Simulation summary

Compound & Symmetry & Case & Theory & Remark & Result \\
\hline
AlSc & Pm$\bar{3}$m & Ir dissolved, element-rich limits at μ$_{i}$ = μ$_{i}$(pure element) or where a vacancy formation energy reaches zero, other compounds neglected & r2SCAN & this method missed its lab check; this route is in doubt & Q (V_Al mechanism, equilibrium, Sc-rich, from the most stable site) 3.03 eV; Q (V_Al mechanism, equilibrium, Al-rich, from the most stable site) 4.01 eV \\
Al$_{2}$Cu & I4/mcm & Ca dissolved, element-rich limits at μ$_{i}$ = μ$_{i}$(pure element) or where a vacancy formation energy reaches zero, other compounds neglected & r2SCAN & this method missed its lab check; this route is in doubt & Q (V_Al mechanism, equilibrium, Cu-rich, from the most stable site) 1.68 eV; Q (V_Al mechanism, equilibrium, Al-rich, from the most stable site) 1.92 eV \\
Al$_{3}$Ru$_{2}$ & I4/mmm & Ca dissolved, element-rich limits at μ$_{i}$ = μ$_{i}$(pure element) or where a vacancy formation energy reaches zero, other compounds neglected & optB86b-vdW on r2SCAN geometries & the same calculation in r2SCAN missed its lab check; this route is in doubt & Q (V_Al mechanism, equilibrium, Ru-rich, from the most stable site) 2.85 eV; Q (V_Al mechanism, equilibrium, Al-rich, from the most stable site) 4.99 eV \\
ScAl$_{3}$ & Pm$\bar{3}$m & Re dissolved, element-rich limits at μ$_{i}$ = μ$_{i}$(pure element) or where a vacancy formation energy reaches zero, other compounds neglected & r2SCAN & this method missed its lab check & Q (V_Al mechanism, equilibrium, Al-rich, from the most stable site) 3.93 eV; Q (V_Al mechanism, equilibrium, Sc-rich, from the most stable site) 3.28 eV \\
Al$_{2}$Au & Fm$\bar{3}$m & Mn dissolved, element-rich limits at μ$_{i}$ = μ$_{i}$(pure element) or where a vacancy formation energy reaches zero, other compounds neglected & PBEsol on r2SCAN geometries & the same calculation in r2SCAN missed its lab check & Q (V_Al mechanism, equilibrium, Au-rich, from the most stable site) 2.19 eV; Q (V_Al mechanism, equilibrium, Al-rich, from the most stable site) 3.43 eV \\
Al$_{3}$Ti & I4/mmm & Sb dissolved, element-rich limits at μ$_{i}$ = μ$_{i}$(pure element) or where a vacancy formation energy reaches zero, other compounds neglected & PBEsol on r2SCAN geometries & the same calculation in r2SCAN missed its lab check; this route is in doubt & Q (V_Al mechanism, equilibrium, Ti-rich, from the most stable site) 2.52 eV; Q (V_Al mechanism, equilibrium, Al-rich, from the most stable site) 3.06 eV \\
AlOs & Pm$\bar{3}$m & Mo dissolved, element-rich limits at μ$_{i}$ = μ$_{i}$(pure element) or where a vacancy formation energy reaches zero, other compounds neglected & RPBE on r2SCAN geometries & the same calculation in r2SCAN missed its lab check & Q (V_Al mechanism, equilibrium, Os-rich, from the most stable site) 6.61 eV; Q (V_Al mechanism, equilibrium, Al-rich, from the most stable site) 7.75 eV \\